{"formula": "1T-VTe2", "xc": "vdW-DF-cx", "remark": "doubtful: it includes the strain energy of another functional's geometry", "energy of formation [eV per atom]": -0.27}